First-principles data

Q: What does PBEsol give for intergranular diffusion of C along the Σ5 (210)[001] symmetrical tilt boundary in fcc Ag (remark: the same calculation in r2SCAN missed its lab check)?
A: The Q ∥ [001] (incl. any defect formation) is 0.33 eV, the Q ∥ [1-20] (incl. any defect formation) is 0.48 eV, the change in diffusion activation energy from bulk to boundary (direction of lowest activation energy) is -0.60 eV and the effective boundary activation energy with segregation, Qgb + E_seg, minus the bulk activation energy (lowest-Q direction) is -1.04 eV.

Task: estimate the r2SCAN result for W diffusion along the coincidence interface of Rh(111) with Si-terminated 3C-SiC(111) (periodic interface cell with 4:3 surface cells, 30° between the lattices, SiC strain 0.7% × 0.7%) (remark: this method missed its lab check; an idealized interface).
Answer: Q ∥ [-101] (incl. any defect formation) 3.68 eV, Q ∥ [1-21] (incl. any defect formation) 3.68 eV, change in diffusion activation energy from bulk to boundary (direction of lowest activation energy) -0.49 eV and effective boundary activation energy with segregation, Qgb + E_seg, minus the bulk activation energy (lowest-Q direction) -0.56 eV

Task: estimate the PBEsol result for S diffusion along the (11-24)[1-100] symmetric tilt grain boundary in hcp Ru (remark: the same calculation in r2SCAN missed its lab check).
Answer: Q ∥ [1-100] (incl. any defect formation) 2.18 eV and Q ∥ [22-4-3] (incl. any defect formation) 2.16 eV

Q: What does r2SCAN give for Ga diffusion in bulk fcc Rh (remark: this method missed its lab check)?
A: The Arrhenius activation energy for diffusion, including any point-defect formation term is 3.37 eV.

Task: estimate the r2SCAN result for tantalum diffusion along the Σ11 (113)[1-10] symmetric tilt grain boundary in face-centered cubic iridium (remark: this method missed its lab check).
Answer: Q ∥ [1-10] (incl. any defect formation) 2.73 eV, Q ∥ [33-2] (incl. any defect formation) 3.93 eV, change in diffusion activation energy from bulk to boundary (direction of lowest activation energy) -1.65 eV and effective boundary activation energy with segregation, Qgb + E_seg, minus the bulk activation energy (lowest-Q direction) -1.72 eV

Q: What does r2SCAN give for Cl diffusion along the coincidence interface of Mo(110) with Si-terminated 3C-SiC(111) (periodic interface cell with 6:5 surface cells, 19.5° between the lattices, SiC strain 2.3% × 0.2%) (remark: this method missed its lab check; an idealized interface)?
A: The Q ∥ [-111] (incl. any defect formation) is 2.44 eV and the Q ∥ [1-12] (incl. any defect formation) is 2.91 eV.

Q: What does RPBE give for grain boundary diffusion of Zr in bcc Mo along the Σ3(112)[1-10] symmetric tilt boundary (remark: the same calculation in r2SCAN missed its lab check)?
A: The Q ∥ [1-10] (incl. any defect formation) is 3.60 eV, the Q ∥ [11-1] (incl. any defect formation) is 3.65 eV, the change in diffusion activation energy from bulk to boundary (direction of lowest activation energy) is -0.29 eV and the effective boundary activation energy with segregation, Qgb + E_seg, minus the bulk activation energy (lowest-Q direction) is -0.33 eV.

Q: What does PBEsol give for diffusion of Cl along the coincidence interface between Ir(111) and N-terminated TiN(111) (periodic interface cell with 16:13 surface cells, 13.9° between the lattices, TiN strain 0.8% × 0.8%) (remark: the same calculation in r2SCAN missed its lab check; an idealized interface)?
A: The Q ∥ [-101] (incl. any defect formation) is 2.35 eV, the Q ∥ [1-21] (incl. any defect formation) is 2.35 eV, the change in diffusion activation energy from bulk to boundary (direction of lowest activation energy) is -1.12 eV and the effective boundary activation energy with segregation, Qgb + E_seg, minus the bulk activation energy (lowest-Q direction) is -4.73 eV.